According to r2SCAN+rVV10, amorphous B50C50 at 2.099 g/cm³ (remark: a learned potential made the glass; this method failed its lab check; its conductivities tend to be low) has a Allen-Feldman thermal conductivity (600 K) of 2.31 W/(m K).
According to r2SCAN+rVV10, amorphous H39Si22N21C18 at 2.007 g/cm³ (remark: a learned potential made the glass; this method failed its lab check; its conductivities tend to be low) has a Allen-Feldman thermal conductivity (600 K) of 0.893 W/(m K).
At the r2SCAN+rVV10 level, amorphous As42Se58 (remark: a learned potential made the glass; this method failed its lab check; its conductivities tend to be low) shows a Allen-Feldman thermal conductivity (600 K) of 0.156 W/(m K).
According to r2SCAN+rVV10, amorphous antimony-selenium (31 at.% Sb and 69 at.% Se) (remark: a learned potential made the glass; this method failed its lab check; its conductivities tend to be low) has a Allen-Feldman thermal conductivity (600 K) of 0.161 W/(m K).